First-principles data

monoclinic hafnium oxide (P2_1/c), gold-for-hafnium substitution (Au_{Hf}), charge +1, atom: O with 1 Au at 1.98 Å and 2 Hf at 2.10 to 2.13 Å, 2.0 Å from the defect by r2SCAN ΔSCF (remark: such values missed their lab check) => initial-state term of ΔE_B(O 1s) (defective minus perfect crystal, same site) 1.68 eV